compound, space group, theory, result
KCaF3 fluoroperovskite, No. 221, r²SCAN+SOC, Δ_SO 0.031 eV; spin-splitting energy ΔE (VB) 0.00 meV; k-linear spin-splitting coefficient of the valence band 0.00 eV Å; SOC-induced conduction-band spin splitting 0.00 meV; spin-splitting parameter α of the conduction band 0.00 eV Å
ordered Mg0.5Zn0.5Se, No. 33, r²SCAN+SOC, Δ_SO 0.37 eV; spin-splitting energy ΔE (VB) 0.00 meV; SOC-induced conduction-band spin splitting 0.00 meV
rocksalt KCl, No. 225, r²SCAN+SOC, Δ_SO 0.12 eV; spin-splitting energy ΔE (VB) 0.00 meV; k-linear spin-splitting coefficient of the valence band 0.00 eV Å; SOC-induced conduction-band spin splitting 0.00 meV; spin-splitting parameter α of the conduction band 0.00 eV Å
HfSeS, No. 156, r²SCAN+SOC, Δ_SO 0.39 eV; spin-splitting energy ΔE (VB) 0.00 meV; SOC-induced conduction-band spin splitting 0.00 meV; spin-splitting parameter α of the conduction band 0.06 eV Å
CaMg5S6, No. 12, r²SCAN+SOC, Δ_SO 0.090 eV; spin-splitting energy ΔE (VB) 0.00 meV; k-linear spin-splitting coefficient of the valence band 0.00 eV Å; SOC-induced conduction-band spin splitting 0.00 meV; spin-splitting parameter α of the conduction band 0.00 eV Å
CdGaAlSe4, No. 82, r²SCAN+SOC, Δ_SO 0.38 eV; spin-splitting energy ΔE (VB) 0.00 meV; SOC-induced conduction-band spin splitting 0.00 meV; spin-splitting parameter α of the conduction band 0.06 eV Å
BaAgTeCl, No. 129, r²SCAN+SOC, Δ_SO 0.59 eV; spin-splitting energy ΔE (VB) 0.00 meV; k-linear spin-splitting coefficient of the valence band 0.00 eV Å; SOC-induced conduction-band spin splitting 0.00 meV; spin-splitting parameter α of the conduction band 0.00 eV Å
ordered LaI0.5Cl2.5, No. 6, r²SCAN+SOC, Δ_SO 0.70 eV; spin-splitting energy ΔE (VB) 0.00 meV; k-linear spin-splitting coefficient of the valence band 0.10 eV Å; SOC-induced conduction-band spin splitting 0.00 meV
LaAlF6, Fm-3m, r²SCAN+SOC, Δ_SO 0.032 eV; spin-splitting energy ΔE (VB) 0.00 meV; k-linear spin-splitting coefficient of the valence band 0.00 eV Å; SOC-induced conduction-band spin splitting 0.00 meV; spin-splitting parameter α of the conduction band 0.00 eV Å
Ca2Ta2O7, No. 227, r²SCAN+SOC, Δ_SO 0.023 eV; spin-splitting energy ΔE (VB) 0.00 meV; k-linear spin-splitting coefficient of the valence band 0.00 eV Å; SOC-induced conduction-band spin splitting 0.00 meV; spin-splitting parameter α of the conduction band 0.00 eV Å
Sc3InS6, No. 146, r²SCAN+SOC, Δ_SO 0.094 eV; spin-splitting energy ΔE (VB) 0.00 meV; k-linear spin-splitting coefficient of the valence band 0.07 eV Å; SOC-induced conduction-band spin splitting 0.00 meV
Cs2KAlCl6, No. 225, r²SCAN+SOC, Δ_SO 0.066 eV; spin-splitting energy ΔE (VB) 0.00 meV; k-linear spin-splitting coefficient of the valence band 0.00 eV Å; SOC-induced conduction-band spin splitting 0.00 meV; spin-splitting parameter α of the conduction band 0.00 eV Å
Ba2RuH6, No. 225, r²SCAN+SOC, Δ_SO 0.094 eV; spin-splitting energy ΔE (VB) 0.00 meV; k-linear spin-splitting coefficient of the valence band 0.00 eV Å; SOC-induced conduction-band spin splitting 0.00 meV; spin-splitting parameter α of the conduction band 0.00 eV Å
CdZnSe2, P3m1, r²SCAN+SOC, Δ_SO 0.35 eV; spin-splitting energy ΔE (VB) 0.00 meV; SOC-induced conduction-band spin splitting 0.00 meV
ordered CuI0.25Br0.5Cl0.25, No. 121, r²SCAN+SOC, Δ_SO 0.092 eV; spin-splitting energy ΔE (VB) 0.00 meV; SOC-induced conduction-band spin splitting 0.00 meV
KMgCl3, Pm-3m, r²SCAN+SOC, Δ_SO 0.067 eV; spin-splitting energy ΔE (VB) 0.00 meV; k-linear spin-splitting coefficient of the valence band 0.00 eV Å; SOC-induced conduction-band spin splitting 0.00 meV; spin-splitting parameter α of the conduction band 0.00 eV Å
Zn4Se3S, P-43m, r²SCAN+SOC, Δ_SO 0.31 eV; spin-splitting energy ΔE (VB) 0.00 meV; SOC-induced conduction-band spin splitting 0.00 meV
TaMnCoGa, F-43m, r²SCAN+SOC, Δ_SO 0.067 eV; spin-splitting energy ΔE (VB) 0.00 meV; SOC-induced conduction-band spin splitting 0.00 meV
ordered RaSe0.5S0.5, No. 166, r²SCAN+SOC, Δ_SO 0.40 eV; spin-splitting energy ΔE (VB) 0.00 meV; k-linear spin-splitting coefficient of the valence band 0.00 eV Å; SOC-induced conduction-band spin splitting 0.00 meV; spin-splitting parameter α of the conduction band 0.00 eV Å
AuInCl4, No. 82, r²SCAN+SOC, Δ_SO 0.24 eV; spin-splitting energy ΔE (VB) 20 meV; k-linear spin-splitting coefficient of the valence band 0.15 eV Å; SOC-induced conduction-band spin splitting 0.00 meV
Ca4Sb2Te, No. 122, r²SCAN+SOC, Δ_SO 0.59 eV; spin-splitting energy ΔE (VB) 0.00 meV; SOC-induced conduction-band spin splitting 0.00 meV
Ag2BeGeSe4, No. 82, r²SCAN+SOC, Δ_SO 0.23 eV; spin-splitting energy ΔE (VB) 43 meV; k-linear spin-splitting coefficient of the valence band 0.48 eV Å; SOC-induced conduction-band spin splitting 0.00 meV
cubic Rb2GeF6, Fm-3m, r²SCAN+SOC, Δ_SO 0.033 eV; spin-splitting energy ΔE (VB) 0.00 meV; k-linear spin-splitting coefficient of the valence band 0.00 eV Å; SOC-induced conduction-band spin splitting 0.00 meV; spin-splitting parameter α of the conduction band 0.00 eV Å
Cs3KF4, Cmmm, r²SCAN+SOC, Δ_SO 0.21 eV; spin-splitting energy ΔE (VB) 0.00 meV; k-linear spin-splitting coefficient of the valence band 0.00 eV Å; SOC-induced conduction-band spin splitting 0.00 meV; spin-splitting parameter α of the conduction band 0.00 eV Å